IrS2 (Pnma): theory against experiment

Cohesive energy. Measurements give 4.77 eV per atom. Calculations give 4.69 eV/atom with RPA, on the r2SCAN structure, 5.11 eV/atom with r2SCAN+rVV10 and 4.86 eV/atom with r2SCAN.

Formation energy. In the lab it is -138 kJ/mol, or -0.4768 eV/atom (formation enthalpy). Calculations give -0.355 eV/atom with MACE-MPA-0 (a learned potential that was trained on PBE), at its own relaxed structure and not DFT's, -0.538 eV/atom with r2SCAN+D4, -0.384 eV/atom with PET-OMat (a learned potential that was trained on PBE), at its own relaxed structure and not DFT's, -0.411 eV/atom with PBE, -0.575 eV/atom with PBE0, -0.561 eV/atom with LDA, -0.502 eV/atom with revPBE+D3, -0.558 eV/atom with HSE06, -0.346 eV/atom with MS2, -0.488 eV/atom with OFR2, -0.443 eV/atom with rVV10, -0.45 eV/atom with RPA, on the r2SCAN structure, -0.508 eV/atom with PBEsol and -0.52 eV/atom with r2SCAN.